Simulation summary

| crystal | space group | theory | elastic constant C24 [GPa] | elastic constant C25 [GPa] | elastic constant C26 [GPa] | elastic constant C34 [GPa] | elastic constant C35 [GPa] | elastic constant C36 [GPa] |
|---|---|---|---|---|---|---|---|---|
| triclinic Bi3O2(PO4)2 | P-1, #2 | r2SCAN | -1.8 | -1.6 | 7.6 | -1.8 | -15.8 | 1.6 |